{"compound": "niobium trialuminide (NbAl3)", "space_group": "I4/mmm, #139", "system": "Ni solute, chemical potentials bounded by the elemental phases or spontaneous vacancy formation, competing compounds not considered", "method": "PBEsol on r²SCAN geometries", "remark": "the same calculation in r2SCAN missed its lab check", "equilibrium activation energy for diffusion by the Al vacancy mechanism, relative to its most stable site (Nb-rich limit) [eV]": 3.74, "Al-rich equilibrium activation enthalpy of diffusion via V_Al, with its most stable site as the zero of energy [eV]": 5.04}